First-principles data

| formula | space group | system | method | result |
|---|---|---|---|---|
| ordered Cd₀.₅Zn₀.₅S(11-20) | P3m1, #156 | thickness t = 3.9 Å | DFT-PBEsol | ionization potential (IP) 6.26 eV |
| V2CO | R-3m | (11-20) surface, 5.8 Å film | DFT (LDA) | surface formation energy 2.77 J/m² |
| Cd₃ZnS₂Se₂ | P3m1, #156 | neutral sulfur on the selenium site (SSe) (next to 3 Cd and 1 Zn), 32 atoms per supercell | DFT (LDA) | computed max. energy gap near EF 0.678 eV; computed energy gap between occupied and unoccupied states 0.678 eV |
| ordered In₀.₈Ga₀.₂P(11-20) | R3m, #160 | thickness t = 8.2 Å | DFT (r2SCAN) | surface formation energy 0.69 J/m² |